[CCSD(T)//ωB97X-D3(BJ)] cleavage of the OH–H bond in gas-phase H2O (remark: not checked against measurements): bond dissociation energy at 0 K = 5.04 eV
[r2SCAN-D4//ωB97X-D3(BJ)] the gas-phase dissociation Zr(O)H → ZrH + O (remark: not checked against measurements; a ground state's spin is unsure): bond dissociation energy at 0 K = 7.87 eV
[CCSD(T)//ωB97X-D3(BJ)] cleavage of the GeI2–O bond in gas-phase GeOI2 (remark: not checked against measurements): bond dissociation energy at 0 K = 3.67 eV
[ωB97M-V//ωB97X-D3(BJ)] YCl3 + CO dissociation channel of the isolated YCl3(CO) molecule (remark: not checked against measurements): bond dissociation energy at 0 K = 0.58 eV
[PBE0-D3(BJ)//ωB97X-D3(BJ)] gas-phase dissociation CoCp(CO)(PH3) → CoCp(CO) + PH3 (remark: not checked against measurements; the double hybrid and the other functionals disagree): bond dissociation energy at 0 K = 0.82 eV
[r2SCAN-D4//ωB97X-D3(BJ)] the gas-phase dissociation BH3(py) → BH2(py) + H, py: pyridine (remark: not checked against measurements): bond dissociation energy at 0 K = 2.83 eV
[r2SCAN-D4//ωB97X-D3(BJ)] the gas-phase dissociation InH → In + H (remark: not checked against measurements): bond dissociation energy at 0 K = 2.42 eV
[B2GP-PLYP-D3(BJ)//ωB97X-D3(BJ)] gas-phase dissociation Zr(SiH3)(OMe)3 → Zr(OMe)3 + SiH3 (remark: not checked against measurements): bond dissociation energy at 0 K = 2.70 eV